compound  space group  case  theory  average outward relaxation of the first-neighbor shell around the defect [Å]  maximum host-atom displacement [Å]
Ga8Se5S3  P3m1  neutral Ga vacancy (site 1 of 8), 48-atom cell  r²SCAN+D3(BJ)  0.015  0.555